At the HSE06 on r²SCAN geometries level, amorphous MgAl2O4 with one added Na atom (net charge +1, Fermi energy at midgap, cell average over ground-state sites) (remark: not checked against measurements; a learned potential made the glass) shows a formation energy with μ_Na set to the energy of an isolated Na atom of -2.70 eV.

At the RPBE on r²SCAN geometries level, amorphous Cu50Ta50 with one added Al atom (seeded in the largest open-volume sites and relaxed, site-averaged) (remark: not checked against measurements; a learned potential made the glass) shows a dissolution energy relative to bulk Al of -0.24 eV and a transition-state solution energy for the easiest hop, relative to bulk aluminum of 0.77 eV.

According to PBE0-D3(BJ) on r²SCAN+rVV10 geometries, one CH4 molecule in low-k organosilicate glass (SiCOH) with a 1:1 CH3:Si ratio (Si22C22O33H66 supercell) (min.-energy site, 1 cell, d(center–nearest atom) = 2.81 Å in pristine glass, min. contact d(H···H) = 2.43 Å) (remark: not checked against measurements; the glass is a bond-switching model) has an incorporation energy relative to the isolated gas species (negative if bound) of -0.30 eV.

According to HSE06 on r²SCAN geometries, an interstitial Cu atom in fluorinated silicate glass (SiOF) containing 7% F (total cell charge 0, mean over cells of the lowest-energy site) (remark: not checked against measurements; the glass is a bond-switching model) has a formation energy with μ_Cu set to the energy of an isolated Cu atom of 0.21 eV.

At the PBEsol on r²SCAN geometries level, the point defect Cu_Mo in orthorhombic MoN (Pnma) (remark: not checked against measurements; the perfect host can distort, which makes this less sure) shows a Cu impurity formation energy, referenced to bulk Cu and bulk Mo of 2.08 eV.

At the DD-PBE0 on r²SCAN geometries level, amorphous Si4O5N2 with one added Ga atom (net charge +3, Fermi energy at midgap, cell average over ground-state sites) (remark: not checked against measurements; a learned potential made the glass) shows a formation energy with μ_Ga set to the energy of an isolated Ga atom of 1.99 eV.

According to optB86b-vdW on r²SCAN geometries, the point defect Co_Ta in hexagonal TaN (P-6m2) (remark: not checked against measurements) has a Co impurity formation energy, referenced to bulk Co and bulk Ta of 3.44 eV.

According to r²SCAN, oxygen trapped by the titanium vacancy in orthorhombic TiSi (Pnma) (O coordinated by 1 Si and 2 Ti, vacancy formation energy included, O referenced to O2 gas and removed Ti to elemental Ti) (remark: not checked against measurements) has a dissolution energy neglecting zero-point vibrations of 1.10 eV and a ZPE-corrected solution energy of 1.12 eV.

According to r²SCAN, the point defect F_i in trigonal Ta2N (P-31m) (lowest-energy site, F coordinated by 4 Ta and 3 N, F from HF with H2 as by-product) (remark: not checked against measurements) has a dissolution energy neglecting zero-point vibrations of 2.38 eV and a ZPE-corrected solution energy of 2.36 eV.

At the r²SCAN level, an Ga atom dissolved interstitially in amorphous SiBCN with 8% H content (total cell charge 0, mean over cells of the lowest-energy site) (remark: not checked against measurements; the glass is a bond-switching model; the guest binds to a flaw of the glass in some cells; the glass settled further in some cells) shows a dissolution energy relative to bulk Ga of 0.28 eV and a formation energy with μ_Ga set to the energy of an isolated Ga atom of -2.56 eV.

At the rev-vdW-DF2 on r²SCAN+rVV10 geometries level, one Ar atom in porous OSG (SiCOH) with CH3/Si = 2/3 (Si27C18O45H54 cell) (at the minimum-energy site of one simulation cell, centre 2.95 Å from the closest atom of the guest-free glass, closest contact Ar···H = 2.99 Å) (remark: not checked against measurements; the glass is a bond-switching model) shows an incorporation energy relative to the isolated gas species (negative if bound) of -0.18 eV.

At the RPBE on r²SCAN geometries level, the point defect W_Nb in tetragonal Nb4N3 (I4/mmm) (most stable of the symmetry-inequivalent sites) (remark: not checked against measurements) shows a W impurity formation energy, referenced to bulk W and bulk Nb of 1.36 eV.

At the HSE06 on r²SCAN geometries level, an extra Zn atom in amorphous SiOₓ with x = 1.5 (charge +1, Fermi level at mid-gap, mean over cells' lowest sites) (remark: not checked against measurements; the glass is a bond-switching model) shows a formation energy with μ_Zn set to the energy of an isolated Zn atom of 1.65 eV.

At the optB86b-vdW on r²SCAN geometries level, the point defect Pt_Ta in cubic TaC (Fm-3m) (element-rich limits at μ_i = μ_i(pure element) or where a vacancy formation energy reaches zero, other compounds neglected) (remark: not checked against measurements) shows a heat of solution of bulk platinum at the Ta-rich limit of 4.54 eV and a heat of solution of bulk platinum at the C-rich limit of 3.94 eV.

According to PBEsol on rescaled r²SCAN geometries, the point defect Cl_i in cubic ScAl (Pm-3m) (lowest-energy site, Cl coordinated by 2 Al and 4 Sc, Cl from HCl with H2 as by-product) (remark: not checked against measurements) has a dissolution energy neglecting zero-point vibrations of 1.65 eV and an energy of solution corrected for zero-point vibrations using r2SCAN frequencies of 1.66 eV.

According to r²SCAN on r²SCAN+rVV10 geometries, one H2O molecule in non-crystalline HfO2 (at the minimum-energy site of one simulation cell, centre 2.1 Å from the closest atom of the guest-free glass, closest contact H···O = 1.33 Å) (remark: not checked against measurements; a learned potential made the glass; for the intact gas, which may also react with the glass) has an incorporation energy relative to the isolated gas species (negative if bound) of -0.08 eV.

According to PBEsol on rescaled r²SCAN geometries, nitrogen trapped by the osmium vacancy in cubic OsAl (Pm-3m) (N neighbouring 2 Al and 3 Os, vacancy creation included, N from NH3 precursor giving off H2, Os removed to its elemental phase) (remark: not checked against measurements) has a dissolution energy neglecting zero-point vibrations of 2.97 eV and an energy of solution corrected for zero-point vibrations using r2SCAN frequencies of 2.57 eV.

At the r²SCAN+rVV10 level, one Ne atom in hydrogenated amorphous silicon nitride (SiN:H) with 20% H (modelled as Si44N62H26) (at one cell's lowest site, centred 2.27 Å from the nearest atom of the undisturbed glass, closest contact Ne to H 2.31 Å) (remark: not checked against measurements; the glass is a bond-switching model) shows an incorporation energy relative to the isolated gas species (negative if bound) of -0.07 eV and a zero-point correction to the dissolution energy of 0.02 eV.

According to r²SCAN+rVV10, one CO2 molecule in non-crystalline SiO2 (min.-energy site, 1 cell, d(center–nearest atom) = 3.17 Å in pristine glass, min. contact d(O···O) = 3.04 Å) (remark: not checked against measurements; a learned potential made the glass) has an incorporation energy relative to the isolated gas species (negative if bound) of -0.47 eV and a zero-point correction to the dissolution energy of 0.02 eV.

According to r²SCAN, an extra Rh atom in amorphous TaC (relaxed from the largest voids, mean over sites) (remark: not checked against measurements; a learned potential made the glass; the glass settled further at some sites) has a dissolution energy relative to bulk Rh of -0.97 eV.

At the PBEsol on r²SCAN geometries level, an extra Ru atom in amorphous HfSiO4 (charge +4, Fermi level at mid-gap, mean over cells' lowest sites) (remark: not checked against measurements; a learned potential made the glass) shows a dissolution energy relative to bulk Ru of 6.60 eV and a formation energy with μ_Ru set to the energy of an isolated Ru atom of -1.17 eV.

According to PBEsol on r²SCAN geometries, the point defect Ag_Ti in cubic TiN (Fm-3m) (remark: not checked against measurements) has an Ag impurity formation energy, referenced to bulk Ag and bulk Ti of 6.93 eV.

At the PBEsol on rescaled r²SCAN geometries level, the point defect O_i in cubic NiAl (Pm-3m) (lowest-energy site, O referenced to H2O with H2 as by-product) (remark: not checked against measurements) shows a dissolution energy neglecting zero-point vibrations of 2.01 eV and an energy of solution corrected for zero-point vibrations using r2SCAN frequencies of 1.80 eV.

According to r²SCAN, an interstitial Ga atom in amorphous hydrogenated silicon nitride, a-SiN:H, containing 20 at.% H (net charge +1, Fermi energy at midgap, cell average over ground-state sites) (remark: not checked against measurements; the glass is a bond-switching model; the guest binds to a flaw of the glass in some cells) has a dissolution energy relative to bulk Ga of 1.24 eV and a formation energy with μ_Ga set to the energy of an isolated Ga atom of -1.60 eV.